C₁₆H₄F₁₀N₄ [P-1], pressurized to 4 GPa | r2SCAN+D3(BJ) | directionally averaged hole effective mass (harmonic mean): 2.059 m_0
ScHI₂ [R3m] | DFT (PBEsol) | directionally averaged hole effective mass (harmonic mean): 1.211 m_0
As₂TeO₆ [Aea2] | DFT (PBEsol) (remark: doubtful) | directionally averaged hole effective mass (harmonic mean): 2.039 m_0
ordered In₀.₅Ga₀.₅Te₀.₅S₀.₅ [Cm], Cm ordering, 50% unlike pairs | r2SCAN+D3(BJ) (remark: doubtful) | directionally averaged hole effective mass (harmonic mean): 0.669 m_0
beta-beryllia | DFT (r2SCAN) | directionally averaged hole effective mass (harmonic mean): 1.238 m_0
ordered In₀.₅Al₀.₅N [P3m1] | DFT (r2SCAN) | directionally averaged hole effective mass (harmonic mean): 0.493 m_0
C16H14IN3O2 [P1] | rVV10 (remark: doubtful: the cell isn't fully relaxed) | directionally averaged hole effective mass (harmonic mean): 5.140 m_0
HfSn2S5Se [Cm], at 1.5 GPa | DFT (LDA) | directionally averaged hole effective mass (harmonic mean): 0.534 m_0
KFr₃Br₄ [Cmmm] | rSCAN (remark: doubtful) | directionally averaged hole effective mass (harmonic mean): 1.471 m_0
cadmium titanium oxide [P-1], in the unit cell of CuTiO₃ | DFT (r2SCAN) | directionally averaged hole effective mass (harmonic mean): 1.589 m_0
ordered SrCd₀.₅Zn₀.₅OS [P3m1] | TASK | directionally averaged hole effective mass (harmonic mean): 0.727 m_0
C₁₄H₁₂O₈S₄ [P-1], uniaxial strain ∥ [001]: +1%, transverse dimensions constant | r2SCAN+D4 | directionally averaged hole effective mass (harmonic mean): 2.256 m_0